First-principles data

| Compound | Space group | System | Method | Remark | Result |
|---|---|---|---|---|---|
| Ni₂Ge₃O₈(1 1 0) surface | No. 12 | 4.9 Å slab | DFT (PBEsol) | - | surface energy per unit area 1.2 J m⁻² |
| InGa3BP5 | R3m | Sn substituting for In, 1 in 7 | PBEsol+D3(BJ) | - | calculated energy separation between the highest filled and lowest empty states 0.000 eV |
| Cu2ZnGeTe4 | I-4 | In substituting for Ge, 1 in 5 | hybrid DFT (HSE06) | doubtful | calculated max. energy gap near E_F 0.566 eV; calculated energy separation between the highest filled and lowest empty states 0.000 eV |
| Sr₂HfPbO₆ | No. 14 | nitrogen atom occupying an oxygen lattice site (site 2 of 3), 1 of 24 replaced | DFT (r2SCAN) | - | net spin magnetisation per cell 1 μB; largest local spin magnetic moment μ_spin 0.744 μB |
| CuCdAlTe₃(0 1 0) surface | No. 8 | 4.3 Å slab | DFT (PBEsol) | - | valence band maximum below the vacuum level 4.9 eV |
| Ba₂ZrTaO₆ | No. 225 | - | SG4 | - | density of states within about 0.4 eV of the Fermi energy 0.188 states/eV per atom; modulus of rigidity (Hill average) 92.06 GPa; E_VRH 235.3 GPa; C11 350.9 GPa; C12 89.37 GPa; C44 72.56 GPa |
| Fe₅PtPdNi | No. 25 | neutral vacancy on the nickel sublattice, 32-atom supercell | DFT (r2SCAN) | - | spin polarization near E_F -63.31 %; net spin magnetisation per cell 65.11 μB; largest local spin magnetic moment μ_spin 3.177 μB |
| HfMoSi | No. 189 | - | DFT (PBEsol) | - | bulk modulus B 196 GPa |
| SrTaF₇(0 1 0) surface | No. 11 | 7.2 Å slab | hybrid DFT (HSE06) | - | mean nearest-neighbour (NN) spacing 2.010 Å; film thickness (nucleus to nucleus) 7.308 Å; minimum nearest-neighbour distance 1.851 Å |
| SnZnCrSe₄ | No. 74 | - | hybrid DFT (HSE06) | - | density of states within about 0.4 eV of the Fermi energy 0.244 states/eV per atom |
| Zr2N2S | P-3m1 | C substituting for N, 1 in 12 | DFT (r2SCAN) | - | energy of substitution 4.1 eV |
| Rh₂Pt₅ | No. 12 | - | PET-OMat-S (machine-learned potential) | - | modulus of rigidity (Hill average) 69.42 GPa; E_VRH 189.6 GPa; ν (Hill average) 0.366; polycrystalline P-wave velocity 4.211 km/s; shear sound speed (polycrystalline) 1.938 km/s; Debye temperature (elastic) 262.6 K |
| Ra2Si | Fm-3m | (111) surface, 9.3 Å film | HLE17 | - | valence band maximum below the vacuum level 2.1 eV |
| Pt₅Sn | No. 65 | neutral vacancy on the platinum sublattice (site 1 of 3), 36-atom simulation cell, Sn-rich chemical potentials | TM | doubtful: it includes the strain energy of another functional's geometry | E_f 0.3 eV |
| La₂Cu₃Ga | No. 69 | neutral lanthanum-on-gallium antisite, 36-atom supercell | DFT (r2SCAN) | - | density of states within about 0.4 eV of the Fermi energy 0.802 states/eV per atom |
| CaYSc₂Se₄ | No. 10 | neutral yttrium-on-calcium antisite, 32-atom supercell | r2SCAN+SOC | - | density of states within about 0.4 eV of the Fermi energy 0.520 states/eV per atom |